Crystal & Space group & Case & Theory & Remark & Result \\
\hline
4H-CSi & #186 & aluminum substituting for carbon, 4H phase, 1×10²⁰ cm⁻³ defects on C h sites, charge state -1, without free-carrier scattering, orientationally averaged & r²SCAN + T-matrix and Boltzmann transport & this method missed its lab check on dopants that give free carriers; the defect's scattering is probably a little low & LTC at 300 K with the defect modelled solely by changes in interatomic force constants 228 W/m-K \\
C & #227 & substitutional lanthanum, charge -1, defect conc. 1E20 cm-3, w/o free-carrier scattering & PBEsol (partly with r²SCAN force constants) + T-matrix and Boltzmann transport & the same calculation in r2SCAN missed its lab check on dopants that give free carriers; from a small supercell, whose images affect the defect strongly & LTC at 300 K with the defect modelled solely by its mass difference ΔM 513 W/m-K; LTC at 300 K with the defect modelled solely by changes in interatomic force constants 528 W/m-K \\
β-Ga2O3 & - & phosphorus substituting for gallium, tetrahedral Ga site, +2 charge state, free-carrier scattering neglected, directionally averaged & HSE06 (partly with r²SCAN force constants) + T-matrix and Boltzmann transport & the same calculation in r2SCAN missed its lab check on dopants that give free carriers; the defect's scattering is probably a little low & lattice thermal conductivity κ_L (300 K, 1e17 defects/cm³) 16.2 W/m-K; κ_ph (T = 300 K, n_def = 1 × 10¹⁸ cm⁻³) 16.2 W/m-K; κ_L at 300 K with 1 × 10¹⁹ defects/cm³ 15.9 W/m-K; κ_latt(300 K) at a defect concentration of 1×10²⁰ cm⁻³ 13.6 W/m-K; phonon heat conductivity for 1 × 10²¹ defects per cubic centimeter at 300 K 8.00 W/m-K \\
AsGa & - & phosphorus substituting for gallium, neutral, defect concentration 1 × 10²⁰ cm⁻³ & HSE06 (partly with r²SCAN force constants) + T-matrix and Boltzmann transport & the same calculation in r2SCAN missed its lab check; from a small supercell, whose images affect the defect strongly; the force constants are rough & 300 K lattice thermal conductivity with phonon MFPs boundary-limited to 20 nm 5.22 W/m-K; 300 K lattice thermal conductivity with phonon MFPs boundary-limited to 100 nm 8.87 W/m-K; 300 K lattice thermal conductivity with phonon MFPs boundary-limited to 1000 nm 12.1 W/m-K \\
AlN & - & cobalt substituting for aluminum, q = -1, S = 3/2, without phonon–carrier scattering, n_def = 1×10²⁰ cm⁻³ & HSE06 (partly with r²SCAN force constants) + T-matrix and Boltzmann transport & the same calculation in r2SCAN missed its lab check on dopants that give free carriers; the defect's scattering is probably a little low; leaves out scattering by the defect's spin or reorientation & κ_lat perpendicular to c at 300 K 172 W/m-K; κ_L ∥ c at 300 K 167 W/m-K \\
MgO & Fm-3m & vacancy on O's site, neutral, 1e20 defects/cm³ & HSE06 (partly with r²SCAN force constants) + T-matrix and Boltzmann transport & the same calculation in r2SCAN missed its lab check; the change in the bonds probably reaches beyond the atoms calculated; a lower structure may have been missed; this charge state may not be the stable one & 300 K lattice thermal conductivity with phonon MFPs boundary-limited to 20 nm 18.6 W/m-K; 300 K lattice thermal conductivity with phonon MFPs boundary-limited to 100 nm 30.5 W/m-K; 300 K lattice thermal conductivity with phonon MFPs boundary-limited to 1000 nm 41.8 W/m-K \\
diamond-cubic Ge & Fd-3m & As on Ge's site, charge +1, no free-carrier scattering & PBEsol (partly with r²SCAN force constants) + T-matrix and Boltzmann transport & the same calculation in r2SCAN missed its lab check on dopants that give free carriers; the host's gap nearly or wholly closes in this functional & lattice thermal conductivity κ_L (300 K, 1e17 defects/cm³) 49.9 W/m-K; κ_ph (T = 300 K, n_def = 1 × 10¹⁸ cm⁻³) 49.9 W/m-K; κ_L at 300 K with 1 × 10¹⁹ defects/cm³ 49.7 W/m-K; κ_latt(300 K) at a defect concentration of 1×10²⁰ cm⁻³ 48.0 W/m-K; phonon heat conductivity for 1 × 10²¹ defects per cubic centimeter at 300 K 39.7 W/m-K \\
zinc-blende GaP & F-43m & As on Ga's site, neutral & r²SCAN + T-matrix and Boltzmann transport & this method missed its lab check & lattice thermal conductivity κ_L (300 K, 1e17 defects/cm³) 101 W/m-K; κ_ph (T = 300 K, n_def = 1 × 10¹⁸ cm⁻³) 84.7 W/m-K; κ_L at 300 K with 1 × 10¹⁹ defects/cm³ 54.3 W/m-K; κ_latt(300 K) at a defect concentration of 1×10²⁰ cm⁻³ 27.4 W/m-K; phonon heat conductivity for 1 × 10²¹ defects per cubic centimeter at 300 K 9.87 W/m-K \\
alpha-Al2O3 & #167 & iridium substituting for aluminum, neutral defects, 1 × 10²⁰ cm⁻³, directionally averaged & r²SCAN + T-matrix and Boltzmann transport & this method missed its lab check & LTC at 300 K with the defect modelled solely by its mass difference ΔM 27.7 W/m-K; LTC at 300 K with the defect modelled solely by changes in interatomic force constants 35.7 W/m-K \\
cubic BN & - & zinc substituting for boron, q = +1, S = 2/2, without phonon–carrier scattering, n_def = 1×10²⁰ cm⁻³ & r²SCAN + T-matrix and Boltzmann transport & this method missed its lab check on dopants that give free carriers; the defect's scattering is probably a little low; leaves out scattering by the defect's spin or reorientation; rough, as its spin state depends on the k-points; sensitive to a small gap between the defect's levels & LTC at 300 K with the defect modelled solely by changes in interatomic force constants 372 W/m-K \\
GaInO4Zn & #160 & lithium substituting for zinc, ordered host, 1×10²⁰ defects per cm³ in charge state -1, excluding free-carrier scattering & HSE06 (partly with r²SCAN force constants) + T-matrix and Boltzmann transport & the same calculation in r2SCAN missed its lab check on dopants that give free carriers; the defect's scattering is probably a little low; the real, disordered material conducts heat much less well & κ_lat perpendicular to c at 300 K 25.0 W/m-K; κ_L ∥ c at 300 K 18.5 W/m-K \\